First-principles data

InGaZnO4 in a low-density amorphous state at 4.75 g/cm³, O atom (bonded to 3 Ga; 3.30 Å from the defect) at interstitial H (charge +1; as a hydroxyl; nearest metals Ga at 2.3 Å, Ga at 2.6 Å, In at 2.7 Å, Ga at 2.9 Å and Ga at 3.1 Å) by HSE06 on r2SCAN geometries (remark: such values missed their lab check; a learned potential made the glass; includes a lasting rearrangement of the glass) → nuclear quadrupole coupling constant C_Q of ¹⁷O 5.96 MHz